Calculated properties

When a v<sub>Si</sub>-H<sub>i</sub> pair in low quartz (SiO<sub>2</sub>) (lowest-energy structure taken separately for each charge) is calculated with DFT-HSE06 (remark: depends on the cell's size; not checked against measurements), the pressure derivative of the (+1/0) level position above the valence-band maximum is 95 meV/GPa and the d[E<sub>C</sub> − ε(+1/0)]/dP is 10 meV/GPa.